Computed values

With r²SCAN+rVV10 with HSE06 band edges, we obtain for substitutional bromine on the sulfur site (Br<sub>S</sub>) in BaS<sub>3</sub> (P-42<sub>1</sub>m, #113) (reduced coordinates (0.18, 0.68, 0.48), position 4e) a zero-phonon line for electron capture in charge state 0 of 1.18 eV, a relaxation energy for electron capture in charge state 0 of 0.49 eV, a mean energy of the phonons coupled to electron capture by a center of charge 0 of 29 meV, a lower limit of the Huang-Rhys parameter for electron capture at q = 0 of 17.1, a classical CC-diagram barrier to nonradiative electron trapping by a defect of charge 0 of 0.25 eV and a PL band maximum ħω_max for radiative capture of a CBM electron in charge state 0 of 0.69 eV. With r²SCAN with HSE06 band edges, we obtain for a missing aluminum atom (v<sub>Al</sub>) in Ga<sub>3</sub>AlO<sub>6</sub> (R-3, #148) (under the most favorable growth conditions for the defect) a midgap formation energy of 3.99 eV. Calculations on a neutral missing manganese atom (v<sub>Mn</sub>) in TiMnGe (P-62m, #189) (manganese chemical potential at its upper limit) with r²SCAN yield a defect formation enthalpy ΔH<sub>f</sub> of 1.48 eV. With r²SCAN+rVV10 with HSE06 band edges, we obtain for Se vacancy in Cd2ZnTe2Se (Cmc21) (in the growth that favours it most) a midgap formation energy of 1.34 eV. With r²SCAN, we obtain for the (21-30) surface plane of BaSn<sub>3</sub>O<sub>4</sub> (P-62c, #190) (terminated by Sn over Sn, 2 O (out of Sn<sub>2</sub>O<sub>2</sub>), BaO (out of BaSnO), BaO, Sn, Sn, SnO<sub>2</sub> (out of Sn<sub>2</sub>O<sub>2</sub>) and 2 O, from the bulk band edges) an electron affinity (EA) of 2.68 eV. Calculations on the (010) surface plane of K<sub>2</sub>PdS<sub>8</sub>O<sub>26</sub> (P-1, #2) (terminated by O over O and O, from the bulk band edges) with r²SCAN yield an ionization potential (IP) of 7.72 eV. With r²SCAN, we obtain for the (100) surface plane of LaPd<sub>2</sub>Al<sub>2</sub> (P4/nmm, #129) (terminated by LaPd<sub>2</sub>Al<sub>2</sub> over LaPd<sub>2</sub>Al<sub>2</sub>) a specific surface energy of 1.26 J m-2. Calculations on interstitial As in Ba(AsF6)2 (P1) with DD-RSH-CAM yield an E(+1/+3) - E<sub>VBM</sub> of 5.80 eV and an E<sub>CBM</sub> - E(+1/+3) of 7.27 eV. Calculations on substitutional nitrogen on the oxygen site (N<sub>O</sub>) in BaMo<sub>4</sub>O<sub>8</sub>(PO<sub>4</sub>)<sub>2</sub> (I-42m, #121) (Wyck. 8i, x/a = 0.13, y/b = 0.13, z/c = 0.59) with r²SCAN with HSE06 band edges yield a zero-phonon line for electron capture in charge state 0 of 1.23 eV, a relaxation energy for electron capture in charge state 0 of 0.70 eV, a mean energy of the phonons coupled to electron capture by a center of charge 0 of 74 meV, a lower limit of the Huang-Rhys parameter for electron capture at q = 0 of 9.4 and a classical CC-diagram barrier to nonradiative electron trapping by a defect of charge 0 of 0.10 eV. With r²SCAN+rVV10, we obtain for a self-trapped electron in hexagonal GaTe (P63/mmc) (remark: no self-trapped carrier was found) a stabilisation energy of the self-trapped state of 0.00 eV. Calculations on a neutral missing manganese atom (v<sub>Mn</sub>) in La<sub>2</sub>CuMnSe<sub>5</sub> (Cmc2<sub>1</sub>, #36) (manganese chemical potential at its upper limit) with r²SCAN yield a defect formation enthalpy ΔH<sub>f</sub> of 2.66 eV. Calculations on the (301) surface plane of BiMg<sub>2</sub>VO<sub>6</sub> (Pnma, #62) (terminated by a half-occupied layer of O over a half-occupied layer of O and Mg, from the bulk band edges) with r²SCAN yield an electron affinity (EA) of 3.01 eV. Calculations on substitutional nitrogen on the sulfur site (N<sub>S</sub>) in CuGaSeS (I2<sub>1</sub>2<sub>1</sub>2<sub>1</sub>, #24) with DD-RSH-CAM yield an E(−1/0) - E<sub>VBM</sub> of 1.08 eV and an E<sub>CBM</sub> - E(−1/0) of 1.22 eV. Calculations on the (001) surface plane of Y<sub>5</sub>PtBi<sub>2</sub> (Pnma, #62) (terminated by 2 Y over Y) with r²SCAN+rVV10 yield an E<sub>vac</sub> − E<sub>F</sub> of 3.06 eV. Calculations on substitutional zirconium on the lanthanum site (Zr<sub>La</sub>) in LaHPo (P-6m2, #187) with r²SCAN with HSE06 band edges yield an E(0/+1) - E<sub>VBM</sub> of 2.22 eV and an E<sub>CBM</sub> - E(0/+1) of 0.02 eV. With r²SCAN with HSE06 band edges, we obtain for substitutional yttrium on the barium site (Y<sub>Ba</sub>) in Ba<sub>4</sub>La<sub>3</sub>F<sub>17</sub> (P1, #1) (1a site at (0.43, 0.84, 0.7)) an emission FWHM at 300 K for hole capture in charge state 0 of 0.72 eV. With r²SCAN with HSE06 band edges, we obtain for substitutional gallium on the tin site (Ga<sub>Sn</sub>) in SnS<sub>2</sub> (Fd-3m, #227) an E(0/+1) - E<sub>VBM</sub> of 0.57 eV, an E<sub>CBM</sub> - E(0/+1) of 1.50 eV, an E(−1/0) - E<sub>VBM</sub> of 0.67 eV and an E<sub>CBM</sub> - E(−1/0) of 1.41 eV. Calculations on the (101) surface plane of Cu<sub>2</sub>BeSiSe<sub>4</sub> (I-42m, #121) (terminated by a half-occupied layer of Be over Se) with r²SCAN yield a surface energy γ̄ (mean of top and bottom surfaces) of 0.42 J m-2 and a half the trace of the mean surface stress tensor (tensile positive) of -0.2 N/m. Calculations on barium diffusing interstitially in cubic BaZrO<sub>3</sub> (ion charge: 2, path: the easiest) with HSE06 on a learned potential's paths yield a migration energy ΔE<sub>m</sub> of 0.85 eV. Calculations on a missing gallium atom (v<sub>Ga</sub>) in GaN with r²SCAN with HSE06 band edges yield a zero-phonon line for electron capture in charge state 0 of 1.67 eV, a relaxation energy for electron capture in charge state 0 of 0.37 eV, a mean energy of the phonons coupled to electron capture by a center of charge 0 of 51 meV, a lower limit of the Huang-Rhys parameter for electron capture at q = 0 of 7.3, a classical CC-diagram barrier to nonradiative electron trapping by a defect of charge 0 of 1.12 eV and a PL band maximum ħω_max for radiative capture of a CBM electron in charge state 0 of 1.29 eV. Calculations on substitutional nitrogen on the sulfur site (N<sub>S</sub>) in BaAg<sub>2</sub>SnSeS<sub>3</sub> (P1, #1) (1a site at x = 0.17, y = 0.06, z = 0.51, growth conditions giving the lowest defect formation energy) with r²SCAN+rVV10 with HSE06 band edges yield a formation energy at the VBM for charge state 0 of 3.59 eV and a formation energy at the VBM for charge state -1 of 3.64 eV. With r²SCAN+rVV10, we obtain for Ti3VSe8 (R-3m) a net moment μ<sub>net</sub> of the free-standing layer of 1.25 μB per formula unit, a geometric thickness of one layer (without vdW radii) of 3.09 Å, a monolayer strain on release from the crystal of 0.0 %, an interlayer spacing in the crystal of 6.30 Å and a shortest interlayer contact of 3.80 Å. Calculations on the (111) surface of Y2GaTe (Cmcm) (ending in YGa over Y) with r²SCAN+rVV10 yield an outward relaxation of surface Y atoms relative to the slab center of -0.19 Å and an outward relaxation of surface Ga atoms relative to the slab center of -0.16 Å. Calculations on the (100) surface plane of tetragonal PbTiO<sub>3</sub> (terminated by PbO over TiO<sub>2</sub> and, on the other side, terminated by TiO<sub>2</sub> over PbO) with r²SCAN yield a surface energy γ̄ (mean of top and bottom surfaces) of 0.83 J m-2 and a half the trace of the mean surface stress tensor (tensile positive) of 1.7 N/m.